Formula & Method & Result \\
\hline
O on Ru–Rh–Ru(0001) under +1% strain & the mean of r²SCAN and BEEF-vdW & O adsorption energy at 1/4 ML coverage -2.93 eV; adsorption energy of oxygen on increasing the coverage from 1/4 to 1/2 ML -2.49 eV; adsorption energy of oxygen on increasing the coverage from 1/2 to 1 ML -1.84 eV; adsorbate-induced work function change at 1/4 ML 0.23 eV; vertical vibrational frequency of oxygen at a coverage of 1/4 monolayer 465 cm⁻¹; energy change on swapping the surface and subsurface layers under oxygen 0.050 eV atom⁻¹ \\
O/Ir(111) at +1.3% strain & the mean of r²SCAN and BEEF-vdW & O adsorption energy at 1/4 ML coverage -1.68 eV; adsorption energy of oxygen on increasing the coverage from 1/4 to 1/2 ML -1.37 eV; adsorption energy of oxygen on increasing the coverage from 1/2 to 1 ML -0.546 eV; adsorbate-induced work function change at 1/4 ML 0.16 eV; vertical vibrational frequency of oxygen at a coverage of 1/4 monolayer 466 cm⁻¹; energy change on swapping the surface and subsurface layers under oxygen 0.00 eV atom⁻¹ \\
O adsorbed on monolayer Re on Ir(111) under +2% strain & RPA (GPAW) & O adsorption energy at 1/4 ML coverage -3.49 eV; adsorption energy of oxygen on increasing the coverage from 1/4 to 1/2 ML -3.47 eV; adsorption energy of oxygen on increasing the coverage from 1/2 to 1 ML -3.24 eV \\
O/Pt(111) at +2% strain & BEEF-vdW (Quantum ESPRESSO, free layers: 2, layers: 5) & O adsorption energy at 1/4 ML coverage -1.23 eV; adsorption energy of oxygen on increasing the coverage from 1/4 to 1/2 ML -0.767 eV; adsorbate-induced work function change at 1/4 ML 0.26 eV; vertical vibrational frequency of oxygen at a coverage of 1/4 monolayer 402 cm⁻¹ \\
O/Nb(110) at +0.8% strain & the mean of r²SCAN and BEEF-vdW & O adsorption energy at 1/4 ML coverage -4.84 eV; adsorption energy of oxygen on increasing the coverage from 1/4 to 1/2 ML -4.61 eV; adsorption energy of oxygen on increasing the coverage from 1/2 to 1 ML -3.92 eV; adsorbate-induced work function change at 1/4 ML -0.10 eV; vertical vibrational frequency of oxygen at a coverage of 1/4 monolayer 468 cm⁻¹; energy change on swapping the surface and subsurface layers under oxygen 0.00 eV atom⁻¹ \\
O/Rh(1 ML)/Pd/Ir(111) & the mean of r²SCAN and BEEF-vdW & O adsorption energy at 1/4 ML coverage -2.42 eV; adsorption energy of oxygen on increasing the coverage from 1/4 to 1/2 ML -1.84 eV; adsorbate-induced work function change at 1/4 ML 0.45 eV; vertical vibrational frequency of oxygen at a coverage of 1/4 monolayer 483 cm⁻¹; energy change on swapping the surface and subsurface layers under oxygen 0.11 eV atom⁻¹ \\
oxygen on a monolayer of Re on Re on Ta(110) at -3% strain & PET-MAD (a learned potential) & O adsorption energy at 1/4 ML coverage -4.96 eV; adsorption energy of oxygen on increasing the coverage from 1/4 to 1/2 ML -4.58 eV; adsorption energy of oxygen on increasing the coverage from 1/2 to 1 ML -3.85 eV; vertical vibrational frequency of oxygen at a coverage of 1/4 monolayer 527 cm⁻¹ \\
O on Pt–Ir–Pt(111) under +0.5% strain & the mean of r²SCAN and BEEF-vdW & O adsorption energy at 1/4 ML coverage -0.994 eV; adsorption energy of oxygen on increasing the coverage from 1/4 to 1/2 ML -0.594 eV; adsorption energy of oxygen on increasing the coverage from 1/2 to 1 ML 0.295 eV; vertical vibrational frequency of oxygen at a coverage of 1/4 monolayer 422 cm⁻¹; energy change on swapping the surface and subsurface layers under oxygen -0.18 eV atom⁻¹ \\
oxygen adsorbed on Ir(111) with a subsurface Rh layer & PET-MAD (a learned potential) & O adsorption energy at 1/4 ML coverage -2.96 eV; adsorption energy of oxygen on increasing the coverage from 1/4 to 1/2 ML -2.30 eV; adsorption energy of oxygen on increasing the coverage from 1/2 to 1 ML -0.892 eV; vertical vibrational frequency of oxygen at a coverage of 1/4 monolayer 509 cm⁻¹ \\
O/Ru(0001) at +10% strain & the mean of r²SCAN and BEEF-vdW & O adsorption energy at 1/4 ML coverage -3.18 eV; vertical vibrational frequency of oxygen at a coverage of 1/4 monolayer 359 cm⁻¹; energy change on swapping the surface and subsurface layers under oxygen 0.00 eV atom⁻¹ \\
oxygen on a monolayer of Ni on Cu on Ru(0001) at -4.9% strain & the mean of r²SCAN and BEEF-vdW & O adsorption energy at 1/4 ML coverage -2.76 eV; adsorption energy of oxygen on increasing the coverage from 1/4 to 1/2 ML -1.86 eV; adsorption energy of oxygen on increasing the coverage from 1/2 to 1 ML -0.386 eV; vertical vibrational frequency of oxygen at a coverage of 1/4 monolayer 474 cm⁻¹; energy change on swapping the surface and subsurface layers under oxygen 0.29 eV atom⁻¹ \\
O-covered Hf(0001) & r²SCAN (our DFT code, free layers: 2, layers: 6, spin orbit: False, vacuum ang: 18) & O adsorption energy at 1/4 ML coverage -6.47 eV; adsorption energy of oxygen on increasing the coverage from 1/4 to 1/2 ML -6.25 eV; adsorption energy of oxygen on increasing the coverage from 1/2 to 1 ML -5.53 eV; vertical vibrational frequency of oxygen at a coverage of 1/4 monolayer 450 cm⁻¹ \\
O adsorbed on monolayer Ni on Ir(111) under +2% strain & PET-MAD (a learned potential) & O adsorption energy at 1/4 ML coverage -3.94 eV; adsorption energy of oxygen on increasing the coverage from 1/4 to 1/2 ML -3.49 eV; adsorption energy of oxygen on increasing the coverage from 1/2 to 1 ML -2.43 eV; vertical vibrational frequency of oxygen at a coverage of 1/4 monolayer 406 cm⁻¹ \\
O/Ag(111) at +0.7% strain & PET-MAD (a learned potential) & O adsorption energy at 1/4 ML coverage -1.47 eV; adsorption energy of oxygen on increasing the coverage from 1/4 to 1/2 ML -0.253 eV; adsorption energy of oxygen on increasing the coverage from 1/2 to 1 ML 1.06 eV; vertical vibrational frequency of oxygen at a coverage of 1/4 monolayer 363 cm⁻¹ \\
oxygen on a monolayer of Ir on Os on Ru(0001) at -4.2% strain & PET-MAD (a learned potential) & O adsorption energy at 1/4 ML coverage -2.19 eV; adsorption energy of oxygen on increasing the coverage from 1/4 to 1/2 ML -1.86 eV; adsorption energy of oxygen on increasing the coverage from 1/2 to 1 ML -0.37 eV; vertical vibrational frequency of oxygen at a coverage of 1/4 monolayer 535 cm⁻¹ \\
O-covered Mo(110) & r²SCAN (our DFT code, four layers) & O adsorption energy at 1/4 ML coverage -4.45 eV; adsorbate-induced work function change at 1/4 ML -0.0072 eV \\